DFT results

Formula, Symmetry, Theory, Calculated energy gap [eV]
Ag2FeBr4, I-42m, HSE06, 2.78
orthorhombic KGaSb4, "Pnma, no. 62", HSE06, 0.76
rhombohedral Rb2Np3IrO12, "R-3m, no. 166", HSE06, 0.98
Na8CeSi6O18, R-3m, HSE06, 3.95
trigonal WNiP8, "P-31c, no. 163", HSE06, 0.00
monoclinic KCa2NpBr8, "P2/m, no. 10", HSE06, 3.82
Cu6Se2S, C2/m, HSE06, 0.48
monoclinic Bi2NiCoO6, "P21/c, no. 14", HSE06, 0.00